DFT results

Crystal & Symmetry & Case & Theory & Remark & IP [eV] \\
\hline
(110) TiSi$_{2}$O$_{6}$ surface & C2/c & - & r2SCAN+rVV10 & - & 7.78 \\
(100) Ba$_{4}$Mg(CN$_{2}$)$_{4}$F$_{2}$ surface & P2$_{1}$/c & - & DFT-r2SCAN & - & 5.80 \\
(0001) MgZn$_{2}$P$_{2}$ surface & P$\bar{3}$m1 & - & DFT-r2SCAN & - & 4.50 \\
(01$\bar{1}$1) Ba$_{2}$(CN$_{2}$)F$_{2}$ surface & P$\bar{3}$m1 & - & DFT-r2SCAN & - & 4.39 \\
Ho3GaO6 & Cmc21 & (110) surface & DFT-r2SCAN & 4f levels left out & 5.68 \\
Rb2HgSe2 & Ibam & (010) surface & r2SCAN+rVV10 & - & 3.82 \\
Bi2OSe2 & P4/nmm & (001) surface & r2SCAN+rVV10 & - & 5.36 \\
(20$\bar{1}$) ThTa$_{2}$O$_{7}$ surface & C2/m & - & DFT-r2SCAN & - & 7.38 \\
K4CaBr6 & R-3c & (11-20) surface & r2SCAN+rVV10 & - & 6.25 \\
(010) CuCd$_{2}$GaS$_{4}$ surface & Cm & - & DFT-r2SCAN & - & 5.10 \\
CaGa2S4 & Cccm & (011) surface & DFT-r2SCAN & - & 6.78 \\
(10$\bar{1}$1) BaMg$_{2}$Bi$_{2}$ surface & P$\bar{3}$m1 & - & DFT-r2SCAN & - & 3.81 \\
(30$\bar{2}$) Li$_{2}$B$_{2}$Se$_{5}$ surface & C2/c & - & r2SCAN+rVV10 & - & 5.53 \\
TeSe2 & R-3m & (0001) surface & r2SCAN+rVV10 & - & 5.70 \\
(110) Mn$_{2}$Ti$_{3}$O$_{8}$ surface & P4$_{3}$32 & - & DFT-r2SCAN & - & 6.11 \\
(1$\bar{1}$0) Sr$_{24}$CrHf$_{5}$O$_{36}$ surface & P$\bar{3}$ & - & DFT-r2SCAN & - & 3.11 \\